DFT results

Compound  Space group  Case  Method  Remark  Result  observed
Si4C3Ge  Pm  B substituting for C (site 3 of 3), 16.7% B  SCAN  -  electronic density of states near the Fermi level (within about 0.4 eV) 0.064 states/eV per atom  -
carborundum  Imm2  neutral C self-interstitial, under -3% of biaxial strain in the (110) plane, 32-atom cell  RPBE  doubtful: the moment doesn't fit the electron count, so bands are partly filled on this k-mesh  total magnetic moment per cell 1.499 μ_B; highest spin magnetic moment among all atomic sites 0.168 μ_B  -
BiTl2SbSe4(010) slab  C2/m  10.5 Å film  PET-OMat-S (machine-learned potential)  -  surface formation energy 0.36 J/m^2  -
Al4Ni3  C2/m  -  r²SCAN  -  electronic density of states near the Fermi level (within about 0.2 eV) 0.243 states/eV per atom  -
beta-gallia  -  -  PBEsol  -  cell length a 12.28 Å; length of lattice vector b 3.047 Å; length of lattice vector c 5.810 Å; theoretical density 5.895 g cm⁻³; mean nearest-neighbour distance 1.867 Å; β (conventional cell) 103.7 deg  a = 4.982, c = 13.433 Å (298 K, on the paper's own axes), density 5.96 g/cm³ (β)
Ag2ReCl6  R-3  -  HSE06@PBE  -  computed Eg 2.29 eV  -
Cu  -  (110) film, about 9 Å thick, with Pd for the outermost Cu  r²SCAN  doubtful  electronic density of states near the Fermi level (within about 0.2 eV) 0.427 states/eV per atom  -
YGdSb2  R-3m  neutral Gd-on-Y antisite, 28-atom cell  PBE  -  mean outward NN displacement Δr around the defect 0.013 Å; largest displacement of a host atom 0.013 Å  -
InYN2  P4/nmm  Sn replacing In, 1 in 8  PBE  -  cell length a 3.445 Å; length of lattice vector c 9.446 Å; average nearest-neighbor distance at the 6-coordinate dopant site 2.351 Å; relative change in volume per atom 0.398 %  -
GaHf(11-20) slab  P-6m2  7.8 Å film  PET-OMat-S (machine-learned potential)  -  surface formation energy 1.30 J/m^2  -
GaAl3As2N2  Fmm2  -  PBE  -  electronic density of states near the Fermi level (within about 0.4 eV) 0.143 states/eV per atom; enthalpy of mixing ΔH_mix from the P-4m2 end members Ga2AsN and Al2AsN -6.911 meV per atom  -
AgCaAs(11-20) slab  P6_3/mmc  4.4 Å film  PBE+D3(BJ)  -  electron affinity 3.06 eV  -
Hf2CN(10-10) slab  P-3m1  8.2 Å film  r²SCAN  -  computed Eg 0.00 eV  -
Co2Fe3  -  (0001)-oriented film, about 8 Å thick ({111} on the underlying cubic axes), with Mn for the outermost Co  LDA  -  net spin moment 2.59 μ_B/atom  -
Al6Ni  R-3m  -  MACE-MPA-0 (machine-learned potential)  -  E_form -0.13 eV per atom  -
Ag2BrI  R3m  (11-20) surface, 4.5 Å film  HSE06@PBE  -  valence band maximum below the vacuum level 6.32 eV  -